Computed values

Q: What does DFT-r2SCAN give for the calcium copper silicide CaCuSi₃ (I4mm)?
A: The phonon-limited basal-plane resistivity at 300 K is 11.03 μΩ·cm, the c-axis resistivity due to electron-phonon scattering at 300 K is 44.35 μΩ·cm, the λe-ph is 0.413 and the electron mean free path λ (300 K) is 12.81 nm.

Task: estimate the DFT-PBEsol result for gamma-SrRh₂As₂.
Answer: phonon-limited basal-plane resistivity at 300 K 46.67 μΩ·cm, c-axis resistivity due to electron-phonon scattering at 300 K 38.05 μΩ·cm, λe-ph 0.597 and electron mean free path λ (300 K) 3.709 nm

Q: What does DFT-r2SCAN give for intermetallic RuRh₂Zn (P4/mmm)?
A: The phonon-limited basal-plane resistivity at 300 K is 10.24 μΩ·cm, the c-axis resistivity due to electron-phonon scattering at 300 K is 13.53 μΩ·cm, the λe-ph is 0.322 and the electron mean free path λ (300 K) is 9.477 nm.

Task: estimate the DFT-r2SCAN result for intermetallic ScGaAl (P4/nmm).
Answer: phonon-limited basal-plane resistivity at 300 K 20.63 μΩ·cm, c-axis resistivity due to electron-phonon scattering at 300 K 36.14 μΩ·cm, λe-ph 0.354 and electron mean free path λ (300 K) 5.692 nm